Task: estimate the HSE06-D3(BJ)//r2SCAN+rVV10 result for the reaction O-H* + HfCp(NMe2)3 → O-Hf(C5H5)(NMe2)2* + HNMe2 (first ligand exchange) on hydroxylated monoclinic ZrO2(-111) surface bearing 4.5 bridging OH per nm² (calculated in a cell of 1.33 square nanometers) (remark: not checked against measurements).
Answer: reaction energy (from the separated reactants to the separated products) -2.44 eV, reaction energy (from the separated reactants to the separated products, at the best site found) -2.49 eV, reaction energy (from the separated reactants to the adsorbed products, before desorption) -2.60 eV and desorption energy of the gaseous product 0.16 eV

Task: estimate the LAK with a full core hole on r2SCAN geometries result for an O atom (neighbours Zn at 1.94 Å (which has 4 O), Zn at 1.95 Å (4 O), Zn at 1.98 Å (4 O), Zn at 2.10 Å (4 O)) in amorphous In-Zn mixed oxide with a molar In-to-Zn ratio of 1:3 (melt-quench model no. 6, without defects, 1 eV smearing, energy calibration from the experimental ZnO peak position) (remark: such values missed their lab check; a learned potential made the glass).
Answer: onset of the O K-edge absorption (where the cross-section reaches 0.25 Mb) 531.88 eV, centroid of the O K-edge absorption (over 528 to 548 eV) 538.60 eV, peak energy of the O K-edge absorption (1st of 2 peaks) 535.0 eV and peak energy of the O K-edge absorption (2nd of 2 peaks) 536.7 eV

Task: estimate the HSE06 result for an As vacancy near the interface of Al2O3 on cation-terminated In0.5Ga0.5As(001) (4.9 Å into the In0.5Ga0.5As from interface 1, the upper cation-terminated (001) face of In0.5Ga0.5As against Al2O3, at a site bonded to 2 Ga + 2 In) (remark: one site in one model; the defect moves or rebonds away from this site; includes a wider rearrangement of the stack; this method missed its lab check).
Answer: effective correlation energy U (charge -2) -0.06 eV

Task: estimate the RPBE//rev-vdW-DF2 result for the elementary step Ir(acac)(CO)2* → Ir(CH3C(O)CC(CH3)O)(CO)2* + H* on CO-precovered Ir(211) (7.7 CO/nm²) (1.82 nm² cell, acac: acetylacetonate) (remark: an adsorbed state may be short-lived; it may split as it lands; the barrier may be far too high, as the path may not begin at the reactant's lowest pose; the reactant is unbound in this method, so this means little).
Answer: activation barrier from the adsorbed reactant 0.67 eV

Task: estimate the LAK on r2SCAN geometries result for a Zn atom (bonded to 4 O; 3.78 Å from the defect) at an O vacancy holding one H (charge -1; as H on metal; the missing O was bonded to 1 In and 3 Zn; nearest metals Zn at 1.7 Å, Zn at 1.9 Å, In at 2.1 Å, Zn at 2.6 Å and Zn at 2.9 Å) in amorphous In-Zn mixed oxide with a molar In-to-Zn ratio of 1:5 (remark: such values missed their lab check; a learned potential made the glass; it may ionize in a larger cell; metals trap two of the electrons, and in HSE06 such forms are almost never as stable as charge +1).
Answer: quadrupole coupling C_Q of ⁶⁷Zn 12.0 MHz

Q: What does r²SCAN give for an O atom (bonded to 2 In and 1 Ga; 2.93 Å from the defect) at an O vacancy (charge 0; the missing O was bonded to 1 In and 2 Ga; nearest metals In at 1.3 Å, Ga at 1.6 Å, In at 3.5 Å, Ga at 3.5 Å and Ga at 3.5 Å) in amorphous In-Ga oxide (In:Ga = 1:1) (remark: not checked against measurements; a learned potential made the glass; includes a lasting rearrangement of the glass; with the core hole its sign may differ)?
A: The initial-state O 1s binding-energy shift (relative to its element's mean in the defect-free film) is -0.16 eV and the initial-state O 1s binding-energy shift (relative to the same atom without the defect) is -0.26 eV.

Q: What does HSE06 on r2SCAN geometries give for a Ga atom (neighbours O at 1.83, 1.90, 1.90, 1.98 and 2.02 Å; nearest metal Ga at 2.77 Å; 2.55 Å from the defect) at interstitial H (charge +1; as a hydroxyl; nearest metals Ga at 2.5 Å, Ga at 2.6 Å, Ga at 2.6 Å, Zn at 2.7 Å and In at 2.8 Å) in a-InGaZnO (In:Ga:Zn = 2:3:1) (remark: such values missed their lab check; a learned potential made the glass)?
A: The quadrupole coupling C_Q of ⁷¹Ga is -5.0 MHz and the field-gradient asymmetry η is 0.47.

Task: estimate the PBEsol ΔSCF on r2SCAN geometries result for a Si–Cu defect pair (Si_{Hf}–Cu_{i}) in monoclinic hafnia (charge -1, atom: Cu with 5 O at 2.04 to 2.42 Å, 1 Si at 2.16 Å and 3 Hf at 2.73 to 2.80 Å, part of the defect) (remark: such values missed their lab check, which had only other elements).
Answer: core-level Cu 2p binding-energy shift (relative to Cu on Hf's site at charge -3) 1.61 eV

Q: What does r2SCAN-D4//rev-vdW-DF2 give for solid Ti(C12H28N2Si2)2 (C12H28N2Si2 has SMILES C[Si](C)(C)[N-]C1CCCCC1[N-][Si](C)(C)C) (molecular crystal in P31, 3 formula units in the primitive cell, hypothetical structure modelled on the Zr analogue) (remark: the same calculation in rev-vdW-DF2 missed its lab check on differences between like compounds)?
A: The static sublimation energy (no vibrations) is 123.9 kJ/mol, the sublimation enthalpy at 298 K (estimated as the static energy minus 2RT) is 119.0 kJ/mol and the D4 dispersion part of the static sublimation energy is 97.1 kJ/mol.

Task: estimate the DD-RSH-CAM result for Cu in an interstitial position (Cu_{i}) in B1 lead(II) selenide (remark: a lower state may be missing; this method missed its lab check).
Answer: highest stable charge 1 e and lowest stable charge 0.00 e

Task: estimate the r2SCAN with semicore states result for a Zn atom (bonded to 4 O at 1.89 to 2.07 Å) in amorphous Ga-Zn oxide (Ga:Zn = 1:1) (defect-free, quenched sample 6) (remark: such values missed their lab check; a learned potential made the glass).
Answer: quadrupole coupling C_Q of ⁶⁷Zn -24.6 MHz

Task: estimate the G0W0@ωB97X-D3(BJ)//ωB97X-D3(BJ) result for gaseous Cu(OEt) (name: ethoxocopper) (remark: not checked against measurements).
Answer: binding energy of occupied level 13 (counted from the highest, with levels of like energy grouped) 28.8 eV